crystal	space group	case	method	remark	result
Mg3CdHg2S6	C2/m	-	DFT-PBEsol	-	min. optical phonon freq. at Γ (imag. as negative) 39.33 cm⁻¹
CdCoS₂	P-4m2	-	r²SCAN+rVV10	not the ground state	V/N 20.1 Å³ per atom
ordered Ga₀.₈₇₅Al₀.₁₂₅N	R3m	-	PET-OMAD-S (machine-learned potential)	-	formation energy per atom -0.71 eV atom⁻¹
ordered Hf₀.₅Zr₁.₅Pd	P4mm	at 8 GPa	SevenNet-0 (machine-learned potential)	-	V/N 19.0 Å³ per atom
zinc-blende InP	F-43m	+3.6% [001]/[110] shear strain	MACE-MPA-0 (machine-learned potential)	-	min. optical phonon freq. at Γ (imag. as negative) 277.7 cm⁻¹
In2AlAs2Sb	I-4m2	-	mBEEF	-	formation energy per atom -0.34 eV atom⁻¹
Cd₂GaBiO₆	R3	-	DFT-r2SCAN	without LO-TO splitting	highest Γ-point phonon frequency 641 cm⁻¹
Ni₄AlGe₃	Im-3m	-	DFT-HSE06	-	min. optical phonon freq. at Γ (imag. as negative) 60.94 cm⁻¹